Computed values

r2SCAN run on a-InZnO (In:Zn = 5:1), O atom (bonded to 3 In and 1 Zn; 2.31 Å from the defect) at interstitial H (charge -1; as H on metal; nearest metals In at 1.8 Å, In at 2.2 Å, In at 2.8 Å, In at 3.0 Å and In at 3.3 Å) (remark: not checked against measurements; a learned potential made the glass; the structure isn't a minimum in HSE06; usually not the lowest form at this charge; without the cell's charged background, about 0.2 eV higher per unit of positive charge; with the core hole its sign may differ) finished: ΔEB(O 1s, initial state) with respect to the pristine-film O average = -0.27 eV, initial-state O 1s core-level binding energy shift relative to the same atom in the defect-free structure = -0.11 eV
harmonic transition-state theory on rev-vdW-DF2 run on decomposition of adsorbed Mo(NH2)(PF3)3 to adsorbed Mo(NH2)(PF3)2 and PF3 over the Mo/N-terminated (001) surface of β-Mo2N (remark: this method missed its lab check on barriers; further bonds break past the saddle) finished: log10 kf(200 °C) in s⁻¹ = 1.4, log10 kf(300 °C) in s⁻¹ = 3.3, log10 kf(400 °C) in s⁻¹ = 4.6, log10 of the reverse reaction rate per site in s⁻¹ at unit coverages and 300 °C = 6.2
r2SCAN run on hexagonal SiC (carborundum) in P6_3mc, P substituting for C at the 30° C-core basal Shockley partial, 4H polytype, Burgers vector 1/3⟨1-100⟩, line along ⟨11-20⟩, glide plane (0001), core structure: glide set, with its core atoms paired along the line, one defect per 12.3 Å of line finished: distance between phosphorus and its closest atom in the bulk, charge +1 = 2.15 Å, q_Löwdin(P), bulk, defect charge +1 = -0.11 e
HSE06 run on cubic diindium trioxide, As_O, total spin moment of 0 μB in the +3 charge state and 1 μB in the +2 charge state, with a metastable structure in the +3 charge state (remark: it has rearranged away from the named sites; a lower electronic state was found; one charge is never the lowest (negative U); one vibration describes it poorly; the host also self-traps holes; from an extrapolated curve; such barriers missed their lab check, and real ones can be far lower) finished: ΔEb for h⁺ capture (Marcus), initial charge state +2 = 0.00 eV
rev-vdW-DF2//r²SCAN+rVV10 run on F2 adsorbed on bare hexagonal La2O3(0001), coverage 0.83 per nm², reacted: split into 2 × F (on La), 1 F-F bond opened (remark: not checked against measurements) finished: adsorption energy of the reacted state relative to the gas-phase molecule (negative if exothermic) = -5.18 eV
LAK with a full core hole on r²SCAN geometries run on melt-quenched amorphous InGaZnO4 (quench rate 3 K/ps), O atom (neighbours Zn at 1.97 Å (which has 4 O), In at 2.10 Å (6 O), In at 2.27 Å (5 O), In at 2.45 Å (6 O)), quenched structure 8, no defects, broadening of 1 eV, energy axis shifted so the ZnO peak matches experiment (remark: such values missed their lab check; a learned potential made the glass) finished: rising-edge energy at 0.25 Mb in the O K-edge absorption spectrum = 531.55 eV, E_centroid (O K-edge XAS, 528–548 eV) = 538.20 eV, O K-edge XAS peak position (1st of 4 peaks) = 533.4 eV, hν at the 2nd of 4 O K-edge absorption maxima = 536.4 eV, O K-edge XANES peak position (peak 3 of 4) = 542.4 eV, O K-edge XAS peak position (4th of 4 peaks) = 545.0 eV
r²SCAN+rVV10 run on amorphous SiO2 with a surface OH density of 4.1 nm⁻², band of the rock of CH3 bonded to Si (mixed with the motion of the slab's own bonds; the 2nd highest in wavenumber of 3 such; 3 modes per cell) at the reacting site after the step O-H* + SiMe3(NC4H8) → O-SiMe2(NC4H8)* + CH4, 1.5 nm² supercell (remark: not checked against measurements; one small patch, and a learned potential made the glass; the product may have lower forms) finished: IR band intensity per simulation cell (electric field along the surface normal) = 7.2 km/mol
one-shot HSE06 on r²SCAN+rVV10 orbitals and geometries run on free-standing α-PbO2-type (Pbcn) SnO2(001) slab with 3 cation layers, indices defined for lattice constants 4.7, 5.7, 5.2 Å, nothing adsorbed (remark: not checked against measurements; the k-mesh can miss a band edge) finished: mean IE of the two faces = 8.38 eV, Eea averaged over the two sides = 6.19 eV, computed E_gap (counting any surface states) = 2.19 eV
PBEsol on HSE06 geometries run on cubic diamond (carbon), Al_C–Mg_C, charge +1, spin 1, about C3v symmetry, nucleus: Al with 9 C at 1.78 to 2.11 Å and 1 Mg at 2.12 Å, part of the defect, 3.63 Å from the atom with the most spin finished: ²⁷Al nuclear quadrupole coupling constant (NQCC) = 10.8 MHz, atomic spin population (Voronoi partitioning) = 0.004 electrons
r²SCAN+rVV10 run on Ta(110) surface, no adsorbates or surface termination groups, reaction AlMe2* → AlMe* + Me* (further dissociation; following AlMe3 → AlMe2* + Me*; the grafted Al is bonded to four Ta of the surface), surface cell area 1.23 nm² finished: TS bond length of the Al–C bond that is cleaved = 2.58 Å, lower bound on ν_imag at the transition state = 147 1/cm
r²SCAN+rVV10 run on bare (0001)-oriented Ru, band of the W-F stretch of F bonded to W (one mode per cell) at the reacting site before the step WF5* → WF4* + F* (earlier: WF6 dissociates at its bond to F), 1.0 nm² supercell (remark: not checked against measurements) finished: IR band intensity per simulation cell (electric field along the surface normal) = 54 km/mol
DD-RSH-CAM run on Y3Al5O12 garnet, Cu_Al, Wyckoff 16a site, 6-fold coordinated by O, mean neighbour distance 1.92 Å finished: d_min(Cu–O), q = -1 = 2.03 Å, off-centre displacement of the Cu atom at charge -1 = 0.00 Å, d_min(Cu–O), q = -2 = 2.21 Å, off-centre displacement of the Cu atom at charge -2 = 0.01 Å
HSE06 run on zinc-blende SiGe, Mn_i, an ordered alloy, charge +2, spin 5/2, about Td symmetry, nucleus: Ge with 4 Si at 2.40 Å, 4.91 Å from the atom with the most spin, mean of 4 alike (remark: the isotropic part lacks core polarization) finished: ⁷³Ge Fermi contact hyperfine interaction = -0.88 MHz, ⁷³Ge dipolar hyperfine constant T (A∥ = a_iso + 2T) = -0.27 MHz
r²SCAN with HSE06 band edges run on orthorhombic MgZnO2 in Pmc2_1, Ca_Mg, ordered alloy, under the most favorable growth conditions for the defect, Δμ_Ca = -5.31 eV and Δμ_Mg = -4.85 eV relative to the elemental phases (remark: the host itself is unstable; the chemical potentials are unsure; not checked against measurements) finished: E_form at the VBM (q = +1) = 0.18 eV, E_form at the VBM (q = 0) = 0.48 eV, defect formation energy E^f for a mid-gap Fermi level = 0.48 eV
HSE06+D3(BJ) run on near-interface V_S–H defect in an a-Al2O3/ML MoS2 stack, 1.5 Å from interface 1, on the MoS2 monolayer side (remark: one site in one model; not checked against measurements) finished: binding energy (positive if bound) relative to interstitial H 1.0 Å into the amorphous Al2O3 (Fermi level at mid-gap of monolayer MoS2) = -0.69 eV, binding energy (positive if bound) relative to interstitial H 1.0 Å into the amorphous Al2O3 (Fermi level at the CBM of monolayer MoS2) = 0.33 eV
r²SCAN+rVV10 run on (001)-oriented polar orthorhombic Hf0.5Zr0.5O2 (space group Pca2_1) between short-circuited titanium-terminated TiN(111) electrodes, 8 cation planes thick, ordered alloy, rock-salt TiN strained to fit the film, abrupt single-domain model, polarization counted from cubic fluorite, with La in place of all the outermost cations and 1/2 O removed for each outermost cation at its top interface, polarized away from the top interface, planes counted from the interface that the polarization points away from (remark: not checked against measurements; the film became distorted at an interface) finished: average cation Bader charge in cation layer 7 = 2.54 e, average cation Bader charge in cation layer 8 = 1.99 e